First-principles data

Calculations on Hg₃SSe₂ (#156) with r2SCAN yield a lattice constant a of 4.317 Å, a lattice constant c of 21.21 Å, a density of 7.683 g/cm³, a mean distance to the nearest neighbour of 2.633 Å, a shortest distance from Se to its first shell of neighbours of 2.664 Å and a longest distance from Se to its first shell of neighbours of 2.699 Å.
Calculations on Mo₂SeTe₇W₂ (#8) (-1% (100) biaxial strain) with r2SCAN+rVV10 yield a lattice constant a of 29.05 Å, a lattice constant b of 3.478 Å, a lattice constant c of 6.028 Å, a density of 8.536 g/cm³, a mean distance to the nearest neighbour of 2.672 Å and a shortest distance from W to its first shell of neighbours of 2.551 Å.